First-principles data

When Ho3ScO6 (R-3) is calculated with r²SCAN, of the electrons alone, at long wavelengths, the refractive index is 1.967 and the birefringence is 0.020.
We ran PBEsol with the coupling to phonons on LiNb2Se4 (P-3m1, No. 164) and found that its Sommerfeld coefficient γ is 13.20 mJ/(mol K²).
We ran r²SCAN+rVV10 on Sc2NbVN4 (P-6m2) and found that its net moment is 0.00 μB/atom.
We ran r²SCAN+rVV10 on Tl2InTaTe4 (I-42m, No. 121) and found that its volume is 35.1 Å³/atom.
When Yb2P (R-3m, No. 166) is calculated with r2SCAN meta-GGA, the energy of formation is -1.03 eV/atom.
We ran r2SCAN meta-GGA on IrAl2Si (P-3m1, No. 164) and found that its net moment is 0.00 μB/atom.
When CaPtH2 (P4/mmm) is calculated with linear response in PBEsol, the electron-phonon coupling λ is 0.44.
We ran r²SCAN+D4 on ZrPO3N (Ima2) and found that its net moment is 0.00 μB/atom.
We ran r2SCAN meta-GGA on MoAlB4 (P6/mmm, No. 191) and found that its net moment is 0.00 μB/atom.
We ran DD-r²SCANH with spin-orbit coupling on Cs4HgP2 (R-3m) and found that its excess of the least direct gap over the band gap by DD-r2SCANH is 0.30 eV.
We ran r²SCAN+rVV10 on BiSbF6 (R3, No. 146) and found that its density is 6.19 g/cm³, its energy above competing phases is 65 meV/atom and its cohesive energy is 3.86 eV/atom.
We ran r²SCAN+rVV10 on Th2Sb2AsS (Pmma, No. 51) and found that its net moment is 0.00 μB/atom.